Crystal; Symmetry; System; Functional; Remark; Result
3C-GaP; -; F atom occupying a P lattice site, zero net charge, vacancy-interstitial-type complex with fluorine off-center, concentration 1x10^20 cm^-3; r2SCAN + T-matrix and Boltzmann transport; this method missed its lab check; "κL (300 K, boundary MFP 20 nm) 5.43 W m⁻¹ K⁻¹; κL (300 K, boundary MFP 100 nm) 10.0 W m⁻¹ K⁻¹; κL (300 K, boundary MFP 1000 nm) 17.5 W m⁻¹ K⁻¹"
layer of I adatoms on the (111) surface of Al3Sc with mixed Al-Sc termination; -; lateral cell area: 1.16 nm²; RPBE//rev-vdW-DF2; not checked against measurements; "average formation energy per adsorbate at a coverage of 0.9 nm⁻², relative to gas-phase I2 -1.52 eV; average formation energy per adsorbate at a coverage of 1.7 nm⁻², relative to gas-phase I2 -1.52 eV; average formation energy per adsorbate at a coverage of 2.6 nm⁻², relative to gas-phase I2 -1.49 eV; average formation energy per adsorbate at a coverage of 3.4 nm⁻², relative to gas-phase I2 -1.47 eV; average formation energy per adsorbate at a coverage of 4.3 nm⁻², relative to gas-phase I2 -1.37 eV; average formation energy per adsorbate at a coverage of 5.2 nm⁻², relative to gas-phase I2 -1.30 eV"
gaseous MoO(NH2)⁻; -; triplet, anion of: amidooxomolybdenum; r2SCAN-D4//ωB97X-D3(BJ); -; ΔEel(triplet → quintet) -0.01 eV
gas-phase dissociative ionization e⁻ + GaMe2(hfac) → GaMe2⁺ + hfac + 2 e⁻; -; hfac: hexafluoroacetylacetonato; PBE0-D3(BJ)//ωB97X-D3(BJ); not checked against measurements; minimum energy thermochemically required for the reaction at 0 K 10.72 eV
gas-phase reaction As(OiPr)3 → As(OiPr)2 + OiPr; -; -; ωB97M(2)//PBE0-D3(BJ); not checked against measurements; bond dissociation enthalpy, ΔH_298 340.5 kJ/mol
reaction Mo((CH3)3CN)(NH)* → Mo((CH3)3CN)N* + H* on Mo/N-terminated β-Mo2N(001); -; -; RPBE//rev-vdW-DF2; "this method puts whole depositions too far uphill; the program warned about an electronic state"; ΔEr (each adsorbed species calculated separately) 0.53 eV
amorphous SiO2 with 4.1 OH per nm²; -; "HfCl4 adsorbed on a full inhibitor layer of (3-aminopropyl)triethoxysilane (bound by APTES + H* → SiC7H18NO2* + C2H6O; 1.4 per nm²), 1.45 nm² cell, gas at 10 Pa"; transition-state theory on ωB97M-V//r2SCAN+rVV10; "not checked against measurements; one patch of a glass that a learned potential made; the slab has a lower form; with estimated vibrations"; log10 of the equilibrium fractional coverage by the intact molecule at 250 °C, ignoring reactions -4.1
interstitial H at the interface between SiO2 and Si0.5Ge0.5(001) strained to the Si lattice; -; depth of 1.8 Å in amorphous SiO2 from interface 1, 1 Si neighbor(s) in charge state +1, 1 Si neighbor(s) in charge state -1; HSE06 hybrid DFT; "one site in one model; one charge is only metastable; this method missed its lab check"; "(+1/0) charge transition level above the VBM of Si0.5Ge0.5 -0.23 eV; energy from the +1/0 defect transition level up to the Si0.5Ge0.5 CBM 0.97 eV; thermodynamic charge-state transition energy (+1/0) measured from the valence band top of amorphous SiO2 3.87 eV; (+1/0) charge transition level below the CBM of amorphous SiO2 3.61 eV"
monoclinic HfO2; P21/c; C on O's site next to C on O's site, charge -1, spin 1/2, on the O site with 4 Hf at a mean 2.20 Å and the O site with 3 Hf at a mean 2.08 Å, about C1 symmetry, nucleus: O with 3 Hf at 2.02 to 2.14 Å, 2.97 Å from the atom with the most spin; PBEsol on HSE06 geometries; -; "isotropic part of the ¹⁷O hyperfine tensor -3.32 MHz; A_dip(¹⁷O) (A∥ = A_iso + 2A_dip) -3.38 MHz; oxygen-17 quadrupole coupling constant (QCC) 0.38 MHz; integrated spin magnetization in the atom's Voronoi volume 0.029 electrons"
otherwise H-terminated Si(001)-(2×1); -; "reaction SnH2* → Sn* + H2(g) (elimination from an adsorbed fragment; the group's H leaves with one of its own H atoms) bridging neighbouring atoms of two dimers in one row (Si and Si), lateral cell size 2.36 nm²"; HSE06-D3(BJ)//r2SCAN+rVV10; "not checked against measurements; includes a rearrangement after desorption"; ΔE_des (gaseous product) -0.26 eV
aqueous cleavage of the B-N bond of B(NH2)(OH)-NHB(NH2)2 (a cluster model of boron nitride) by HF2⁻; -; 3 additional explicit H₂O, etchant at 1 mol L⁻¹, associative reaction path; ωB97M-V/SMD//B3LYP-D4; "this method missed its lab check; in ωB97M-V/SMD it lies below a neighboring minimum, so is no barrier from that side"; Gibbs energy ΔG of transition state 3 (hydrogen transfer step) with respect to infinitely separated reactants at 25 °C 38.6 kJ/mol
tetragonal (P42/nmc) Hf0.5Zr0.5O2 with Ga on 6.25% of the cation sites and compensating vacancies on 1.56% of the O sites; -; clamped to the polar phase's (001) plane at -1% biaxial strain, in its own lowest orientation, one quasi-random Hf15Zr15Ga2O63 cell; GGA-PBEsol; "the same calculation in r2SCAN+rVV10 missed its lab check; linear only in small fields"; "mean static relative permittivity at constant strain 48.0; static εzz at fixed strain, z along the film normal and the fourfold axis normal to z 65.9; lowest principal static κ at fixed strain 19.5; intermediate principal value of the clamped static dielectric tensor 58.3; ε_max^S (static, largest principal value) 66.2"
monoclinic InGaZnO4 (indium gallium zinc oxide); No. 10; O vacancy defect complexed with a Li atom occupying a Zn lattice site, ordered cations, at the O site with nearest neighbours 3 In + 1 Zn (d_avg = 2.12 Å), spin moment 1 μB in the 0 charge state and 0 μB in the -1 charge state; r2SCAN meta-GGA; "one charge is never the lowest (negative U); one charge would lose its carrier to a band; from an extrapolated curve; such barriers missed their lab check, and real ones can be far lower"; classical thermal barrier for hole capture from the 1D configuration-coordinate model, starting charge state -1 0.33 eV
gas-phase dissociative ionization e⁻ + Hf(NEt2)3 → Hf(NEt2)2 + NEt2⁺ (rearranged) + 2 e⁻; -; -; B2GP-PLYP-D3(BJ)//ωB97X-D3(BJ); not checked against measurements; minimum energy thermochemically required for the reaction at 0 K 9.03 eV
Ruddlesden-Popper Sr4Hf3O10; -; stress-free, space group P21/c; r2SCAN+rVV10; "not checked against measurements; the Ruddlesden-Popper cell can't hold tilts that may lower it"; "average Sr bond length 2.655 Å; shortest bond distance involving strontium 2.428 Å; effective coordination number (ECN) of strontium 7.4; max. Sr displacement from ideal site 0.16 Å; average Hf bond length 2.076 Å; shortest bond distance involving hafnium 2.063 Å"
reaction MoOCl4* + Si* → MoOCl3* + SiCl* on Si-terminated hexagonal MoSi2(10-11); -; -; rev-vdW-DF2; this method missed its lab check; reaction barrier referenced to the separately adsorbed reactants 0.71 eV
Si vacancy with added 4 H near the interface of SiO2 on the polar faces of 4H-SiC; -; 3.2 Å inside 4H-SiC from interface 1, SiO2/4H-SiC on the (0001) Si face; HSE06 hybrid DFT; "one site in one model; the defect moves or rebonds away from this site; not checked against measurements"; "binding energy (positive if bound) relative to 4 separate atoms of interstitial H 7.0 Å into the 4H-SiC (Fermi level at the VBM of 4H-SiC) 6.09 eV; binding energy (positive if bound) relative to 4 separate atoms of interstitial H 7.0 Å into the 4H-SiC (Fermi level at mid-gap of 4H-SiC) 15.08 eV"
gas-phase reaction SbI3 + HF → SbFI2 + HI; -; -; transition-state theory on ωB97M(2)//PBE0-D3(BJ); "not checked against measurements; the barrier from the reactants' complex may be much higher"; "lg(k′/s⁻¹) at 200 °C and 100 Pa coreactant partial pressure, pseudo-first-order -5.0; lg(k′/s⁻¹) at 300 °C and 100 Pa coreactant partial pressure, pseudo-first-order -3.6; lg(k′/s⁻¹) at 400 °C and 100 Pa coreactant partial pressure, pseudo-first-order -2.5"
isolated neutral Be–C atom pair; -; vs. Ecm, classical scattering on the repulsive part of V(r), lowest state found; scalar-relativistic LDA; not checked against measurements; "momentum-transfer cross section at 100 eV 0.879 Å²; momentum-transfer cross section at 300 eV 0.379 Å²; momentum-transfer cross section at 1000 eV 0.129 Å²; momentum-transfer cross section at 3000 eV 0.0364 Å²"
S at the coincidence interface of Mo(110) with Al-terminated α-Al2O3(0001); -; most stable site, one solute atom per 0.77 nm², matched at 11:4 surface cells, rotated by 7.1°, Al2O3 strained by 2.4% and -3.9%; r2SCAN meta-GGA; an idealized interface, with no sites tried inside the Al2O3; "solute-to-nearest-Mo distance for the S solute 2.32 Å; solute-to-nearest-O distance for the S solute 2.52 Å; solute-to-nearest-Al distance for the S solute 2.64 Å; Bader charge of solute S -1.11 e; Voronoi volume of the S solute 14.6 Å^3"
amorphous Si3N4 with 4.3×10¹⁴ cm⁻² NH2 and 4.3×10¹⁴ cm⁻² NH; -; full inhibitor layer of trichloro(propyl)silane (bound by Si(nPr)Cl3 + H* → SiC3H7Cl2* + HCl), 1.16 nm² supercell, coverage of 2.6 molecules/nm²; r2SCAN+rVV10; "one patch of a glass that a learned potential made; sensitive to the site; the slab has a lower form"; "slab E_HOMO (vacuum level = 0) -5.07 eV; vacuum-referenced conduction band minimum (CBM) of the slab -1.09 eV"
reaction Ir(MeCp)(cod)* + O* → Ir(cod)* + cyclo[C(CH3)(O)CHCHCHCH]* on Ir(211); -; cod: 1,5-cyclooctadiene; harmonic transition-state theory on optB88-vdW//rev-vdW-DF2; "the same calculation in rev-vdW-DF2 missed its lab check on barriers; the saddle is only one stage's, and another may be higher; a much lower path may exist; DFT didn't follow the whole path"; "log10 of the forward rate constant in site⁻¹ s⁻¹ at 200 °C and unit coverages -16.5; log10 of the forward rate constant in site⁻¹ s⁻¹ at 300 °C and unit coverages -11.4; log10 of the forward rate constant in site⁻¹ s⁻¹ at 400 °C and unit coverages -7.8; base-10 logarithm of the per-site reverse rate constant in s⁻¹ at 300 °C and unit coverages -17.6"
monoclinic Ta2Se3 (tantalum selenide); No. 11; at the r2SCAN equilibrium geometry, lattice constants ordered b < a < c; LAK + Boltzmann transport with a constant relaxation time; "the same calculation in r2SCAN missed its lab check on Hall coefficients for a constant mean free path; a component's sign depends on the scattering that is assumed; so anisotropic that a polycrystal's value can lie far from the mean"; direction-averaged ordinary low-field Hall coefficient RH at 295 K (negative for electrons) 3.42 ×10⁻¹⁰ m³/C
the gas-phase reaction Al(iPr-amd)I2 → Al(CH3)I2 + CH3CH(CH3)NC(CH3)NCHCH3; -; iPr-amd: N,N'-diisopropylacetamidinate; transition-state theory on ωB97M-V//PBE0-D3(BJ) with Lindemann falloff; "this method missed its lab check on main-group rates; the saddle lies below the separated products; a bond opens before this saddle, over an unknown barrier"; log₁₀ kub (s⁻¹), upper bound at T = 300 °C and p(N2) = 100 Pa -11.6
the gas-phase reaction cyclo[C(CH3)(SiI3)CHCHCHCH] → cyclo[CHCHCHCHCI(CH3)] + SiI2; -; -; rev-vdW-DF2//PBE0-D3(BJ); not checked against measurements; reaction enthalpy at 298 K 238.7 kJ/mol
a-Ga-Zn-O (cation ratio Ga:Zn = 5:1); -; "Ga atom (bonded to 5 O; 2.50 Å from the defect) at interstitial H (charge -1; as a hydroxyl; nearest metals Ga at 2.5 Å, Ga at 2.6 Å, Ga at 2.6 Å, Ga at 2.7 Å and Ga at 2.8 Å)"; r2SCAN meta-GGA; "such values missed their lab check; a learned potential made the glass; metals trap two of the electrons, and in HSE06 such forms are almost never as stable as charge +1"; "⁷¹Ga QCC (C_Q) 12.8 MHz; ηQ 0.19"
rock-salt MgO; -; Au atom occupying a Mg lattice site, q = -1, without phonon-carrier scattering; HSE06 (partly with r2SCAN force constants) + T-matrix and Boltzmann transport; "the same calculation in r2SCAN missed its lab check on dopants that give free carriers; the defect's scattering is probably a little low; may not be converged in the phonon mesh"; "n_defect for a 10% reduction in κL at 300 K 1.9e+19 cm^-3; n_defect for a 50% reduction in κL at 300 K 2.5e+20 cm^-3"
CH2CHCC(ads) → CHCHCC(ads) + H(ads) on the Ru(10-15) surface; -; -; rev-vdW-DF2; -; "breaking C-H bond distance at the TS 1.57 Å; rigid-slab imaginary frequency at the first-order saddle point, given as a positive number 941 1/cm; net Bader charge of the adsorbate at the transition state -1.00 e; zero-point energy correction to the forward activation energy -0.18 eV"
clean (11-20) AlN; -; reaction GaCH3(g) → GaCH3* (adsorption of a growth species), lateral cell size 1.07 nm²; r2SCAN+rVV10; not checked against measurements; adsorption energy (negative if bound) -2.57 eV
fluorine incorporated in place of oxygen in an amorphous In-Ga-O network (In-to-Ga ratio of 3 to 1); -; at EF = E_CBM, against ½F2 and ½O2; HISS; "a learned potential made the glass; not checked against measurements; some sites trap no further electrons; some of its traps are shallow in r2SCAN, and may ionise in a larger cell"; standard deviation of the formation energy over sites, charge state -1 0.73 eV
electron-induced dipolar dissociation of gaseous SiH2ClI into Cl⁻ and SiH2I⁺; -; -; PBE0-D3(BJ)//ωB97X-D3(BJ); not checked against measurements; minimum energy thermochemically required for the reaction at 0 K 8.70 eV
reactant complex of the gas-phase protolysis MoOCl4 + (CH3)2NNH2 → MoO(CH3N(CH3)NH)Cl3 + HCl; -; 2S+1 = 1; PW6B95-D3(BJ)//ωB97X-D3(BJ); not checked against measurements; H − H(separated reactants) at 298 K -80.5 kJ/mol